Formula  System  Theory  Remark  Result
gaseous trimethylaluminium (AlMe3)  Al atom (bonded to 3 C), isolated molecule  r2SCAN ΔSCF on r2SCAN+rVV10 geometries  its lab check passed, but lacked some of these elements  core-level Al 2p3/2 binding-energy shift (relative to Al bonded to 3 Cl in gaseous AlCl3) -3.30 eV; initial-state part of the Al 2p3/2 shift (relative to Al bonded to 3 Cl in gaseous AlCl3) -3.39 eV; final-state (screening) part of the Al 2p3/2 shift (relative to Al bonded to 3 Cl in gaseous AlCl3) 0.09 eV
bare α-Al2O3(0001)  surface Al atom (bonded to 3 O, and to S of the adsorbate; 0.6 Å above the adsorbate-free surface's top heavy atom) beside reacted H2S (split into SH (on Al) and H (on O)), coverage 0.73 per nm²  PBEsol ΔSCF on r2SCAN+rVV10 geometries  its lab check passed, but had no case like this; other products may be lower  core-level Al 2p3/2 binding-energy shift (relative to the substrate's own line) -0.19 eV
clean NiAl(110) surface  surface Al atom (bonded to 6 Ni and 4 Al, and to O and C of the adsorbate; 0.1 Å above the adsorbate-free surface's top heavy atom) beside reacted Cr(CO)6 (split into C5CrO5 (on Al and Ni) and CO (on Ni)), 1.08 nm⁻² coverage  r2SCAN ΔSCF on r2SCAN+rVV10 geometries  its lab check passed, but had no case like this; other products may be lower  core-level Al 2p3/2 binding-energy shift (relative to the substrate's own line) 0.60 eV; initial-state part of the Al 2p3/2 shift (relative to the substrate's own line) 0.51 eV; final-state (screening) part of the Al 2p3/2 shift (relative to the substrate's own line) 0.09 eV
AlN(0001), with NH2 on three in four of the top Al atoms and NH3 on the rest  surface Al atom (bonded to 3 N, and to F of the adsorbate; 2.0 Å below the adsorbate-free surface's top heavy atom) beside reacted F2 (split into HF (with H from the slab, with no bond to the surface) and F (on Al)), coverage 1.00 per nm²  r2SCAN ΔSCF on r2SCAN+rVV10 geometries  its lab check passed, but had no case like this; the slab has an unscreened polarization field; the slab's own field lowers the top's lines by roughly 0.55 eV against the substrate's; other products may be lower  core-level Al 2p3/2 binding-energy shift (relative to the substrate's own line) 0.13 eV; initial-state part of the Al 2p3/2 shift (relative to the substrate's own line) -0.15 eV
clean RuAl(110) surface  surface Al atom (bonded to 6 Ru and 4 Al, and to Ru of the adsorbate; level with the adsorbate-free surface's top heavy atom; one of 2 alike) beside reacted Ru(EtCp)2 (split into C14H17Ru (on Al and Ru) and H (on Ru)), 1.00 nm⁻² coverage  r2SCAN ΔSCF on r2SCAN+rVV10 geometries  its lab check passed, but had no case like this; other products may be lower  core-level Al 2p3/2 binding-energy shift (relative to the substrate's own line) 0.45 eV; initial-state part of the Al 2p3/2 shift (relative to the substrate's own line) 0.53 eV; final-state (screening) part of the Al 2p3/2 shift (relative to the substrate's own line) -0.08 eV